{"compound": "BiInS₃", "space_group": "Pnma", "system": "In-on-Bi antisite defect", "method": "r²SCAN+rVV10 with HSE06 band edges", "remark": "further charges may be stable", "trap level Et − Ev (0/2+) [eV]": 0.09, "trap depth Ec − Et (0/2+) [eV]": 2.08, "trap level Et − Ev (−/0) [eV]": 2.04, "trap depth Ec − Et (−/0) [eV]": 0.14, "trap level Et − Ev (2−/−) [eV]": 2.11, "trap depth Ec − Et (2−/−) [eV]": 0.06}
{"compound": "ordered In₀.₁₂₅Ga₀.₈₇₅N", "space_group": "Cm", "system": "Ga-site vacancy, position 2a, x/a = 0.09, y/b = 0, z/c = 0.67", "method": "HSE06", "remark": "further charges may be stable", "trap level Et − Ev (2−/−) [eV]": 1.54, "trap depth Ec − Et (2−/−) [eV]": 1.15, "trap level Et − Ev (3−/2−) [eV]": 2.09, "trap depth Ec − Et (3−/2−) [eV]": 0.60}
{"compound": "InGaZnO4", "space_group": "P2/m", "system": "Sn on In's site next to a vacancy of O, an ordered alloy", "method": "PBE0", "trap level Et − Ev (+/3+) [eV]": 2.52}
{"compound": "zincospiroffite (Zn₂Te₃O₈)", "system": "interstitial Te", "method": "r²SCAN with HSE06 band edges", "remark": "further charges may be stable", "trap level Et − Ev (2−/−) [eV]": 3.15, "trap depth Ec − Et (2−/−) [eV]": 1.60}
{"compound": "Lu(SeO3)F", "space_group": "P21/m", "system": "N on O's site, site 2e at 0.08 0.25 0.47", "method": "HSE06", "trap level Et − Ev (0/+) [eV]": 2.07, "trap depth Ec − Et (0/+) [eV]": 3.34, "trap level Et − Ev (−/0) [eV]": 2.49, "trap depth Ec − Et (−/0) [eV]": 2.92}
{"compound": "HgCd2O3", "space_group": "R-3m", "system": "F on O's site, site 3b at 0 0 0.5", "method": "HSE06", "remark": "further charges may be stable", "trap level Et − Ev (0/+) [eV]": 1.30, "trap depth Ec − Et (0/+) [eV]": 0.02}
{"compound": "cubic diamond (carbon)", "system": "substitutional Se", "method": "HSE06", "trap level Et − Ev (+/2+) [eV]": 2.90, "trap depth Ec − Et (+/2+) [eV]": 2.40, "trap level Et − Ev (0/+) [eV]": 3.90, "trap depth Ec − Et (0/+) [eV]": 1.40, "trap level Et − Ev (−/0) [eV]": 5.16, "trap depth Ec − Et (−/0) [eV]": 0.14}
{"compound": "LaSbS2Br2", "space_group": "P21/c", "system": "Br on S's site, site 4e at 0.16 0.07 0.81", "method": "r²SCAN+rVV10 with HSE06 band edges", "trap level Et − Ev (0/+) [eV]": 2.05, "trap depth Ec − Et (0/+) [eV]": 0.94}
{"compound": "InGa₂Sb₃", "space_group": "Cc", "system": "substitutional Si impurity at the Ga site, position 4a, x/a = 0.0, y/b = 0.42, z/c = -0.0", "method": "r²SCAN+rVV10 with HSE06 band edges", "trap level Et − Ev (0/+) [eV]": 0.64, "trap depth Ec − Et (0/+) [eV]": 0.00}
{"compound": "cubic antiperovskite Na₃OCl", "system": "Cl-on-O antisite defect", "method": "HSE06", "trap level Et − Ev (0/+) [eV]": 3.56, "trap depth Ec − Et (0/+) [eV]": 0.03}
{"compound": "calcium pyrotantalate (Ca₂Ta₂O₇)", "space_group": "C2/m", "system": "substitutional N impurity at the O site, 2c site (0, 0, 0.5)", "method": "HSE06", "remark": "further charges may be stable", "trap level Et − Ev (2+/3+) [eV]": 0.01, "trap depth Ec − Et (2+/3+) [eV]": 6.24, "trap level Et − Ev (0/2+) [eV]": 1.84, "trap depth Ec − Et (0/2+) [eV]": 4.41, "trap level Et − Ev (−/0) [eV]": 2.31, "trap depth Ec − Et (−/0) [eV]": 3.94}
{"compound": "wurtsalt ZnZrN2", "space_group": "P3m1", "system": "N vacancy, site 1c at 2/3 1/3 0.19", "method": "DD-RSH-CAM", "remark": "further charges may be stable", "trap level Et − Ev (2+/3+) [eV]": 0.75, "trap depth Ec − Et (2+/3+) [eV]": 2.64, "trap level Et − Ev (+/2+) [eV]": 0.91, "trap depth Ec − Et (+/2+) [eV]": 2.48, "trap level Et − Ev (0/+) [eV]": 2.76, "trap depth Ec − Et (0/+) [eV]": 0.63}
{"compound": "ordered In₀.₅Al₀.₅N", "space_group": "I4̄2d", "system": "substitutional Ni impurity at the In site", "method": "r²SCAN with HSE06 band edges", "trap level Et − Ev (+/2+) [eV]": 0.02, "trap depth Ec − Et (+/2+) [eV]": 2.52, "trap level Et − Ev (0/+) [eV]": 0.53, "trap depth Ec − Et (0/+) [eV]": 2.00, "trap level Et − Ev (−/0) [eV]": 2.03, "trap depth Ec − Et (−/0) [eV]": 0.50}
{"compound": "BN", "space_group": "F-43m", "system": "Be on B's site next to O on N's site", "method": "HSE06", "remark": "at or just beyond a band edge in HSE06", "trap level Et − Ev (2−/0) [eV]": 6.03, "trap depth Ec − Et (2−/0) [eV]": -0.23}
{"compound": "orthorhombic perovskite barium titanate", "system": "substitutional Al impurity at the Ti site", "method": "HSE06", "remark": "By its imaginary polar vibration the perfect crystal would distort at 0 K, and these numbers are for the undistorted form", "trap level Et − Ev (−/+) [eV]": 0.92, "trap depth Ec − Et (−/+) [eV]": 3.01}
{"compound": "orthorhombic lanthanum scandate", "system": "O-site vacancy, 4c site (0.47, 0.25, 0.6)", "method": "r²SCAN with HSE06 band edges", "remark": "further charges may be stable", "trap level Et − Ev (+/2+) [eV]": 3.19, "trap depth Ec − Et (+/2+) [eV]": 2.66, "trap level Et − Ev (0/+) [eV]": 4.15, "trap depth Ec − Et (0/+) [eV]": 1.70}
{"compound": "dolomite-type barium titanium borate", "system": "B-site vacancy", "method": "r²SCAN with HSE06 band edges", "remark": "The perfect crystal gains by a distortion that a defect or a carrier set off in another calculation, so it is probably unstable at 0 K, and these numbers are for the undistorted form", "trap level Et − Ev (+/2+) [eV]": 1.15, "trap depth Ec − Et (+/2+) [eV]": 3.09, "trap level Et − Ev (0/+) [eV]": 1.84, "trap depth Ec − Et (0/+) [eV]": 2.40}
{"compound": "strontium hydroxide (Sr(OH)₂)", "space_group": "Pnma", "system": "substitutional Cl impurity at the O site, 4c site (0.37, 0.25, 0.87)", "method": "r²SCAN with HSE06 band edges", "trap level Et − Ev (−/+) [eV]": 4.22, "trap depth Ec − Et (−/+) [eV]": 1.70}
{"compound": "AgBi2InS5", "space_group": "Cmc21", "system": "Sn on In's site", "method": "HSE06", "trap level Et − Ev (−/+) [eV]": 1.07, "trap depth Ec − Et (−/+) [eV]": 0.79}
{"compound": "spinel magnesium scandium selenide", "system": "Se-site vacancy", "method": "DD-RSH-CAM", "remark": "further charges may be stable", "trap level Et − Ev (0/2+) [eV]": 2.17, "trap depth Ec − Et (0/2+) [eV]": 0.31}
{"compound": "alpha-alumina", "system": "substitutional Cl impurity at the O site adjacent to a substitutional Si impurity at the Al site", "method": "PBE0", "remark": "Cl_O–Si_Al(-2) has rearranged away from the named sites; the host may rearrange around Cl_O–Si_Al(-2)", "trap level Et − Ev (2−/−) [eV]": 7.94}
{"compound": "yttrium sulfide (Y₂S₃)", "space_group": "Pnma", "system": "substitutional Cl impurity at the S site, 4c site (0.27, 0.25, 0.19)", "method": "HSE06", "trap level Et − Ev (0/+) [eV]": 1.43, "trap depth Ec − Et (0/+) [eV]": 0.02}
{"compound": "chalcopyrite GaAs₀.₅P₀.₅", "system": "As-site vacancy", "method": "HSE06", "remark": "further charges may be stable", "trap level Et − Ev (+/3+) [eV]": 0.14, "trap depth Ec − Et (+/3+) [eV]": 1.91, "trap level Et − Ev (−/+) [eV]": 1.05, "trap depth Ec − Et (−/+) [eV]": 1.00, "trap level Et − Ev (2−/−) [eV]": 1.83, "trap depth Ec − Et (2−/−) [eV]": 0.22}
{"compound": "ordered Hf₀.₅Zr₀.₅O₂", "space_group": "Pc", "system": "substitutional La impurity at the Hf site adjacent to a substitutional Si impurity at the Hf site, alloy in an ordered configuration", "method": "HSE06", "remark": "the host may rearrange around La_Hf–Si_Hf(+1)", "trap level Et − Ev (0/+) [eV]": 0.60, "trap depth Ec − Et (0/+) [eV]": 4.98}